When Ca₃Pd₄In₂ (space group C2/m) is calculated with r2SCAN, the atomic volume is 22.6 Å^3/atom.
We ran r²SCAN+rVV10 on C₁₆H₁₁N₄O₃Re (space group P1̄) and found that its atomic volume is 10.4 Å^3/atom.
When ordered YMg₀.₈Zn₀.₂ (space group P4/mmm) is calculated with r2SCAN, the atomic volume is 26.6 Å^3/atom.
When Zr₂Au₃Ga (space group Fmmm) is calculated with r2SCAN, the atomic volume is 18.2 Å^3/atom.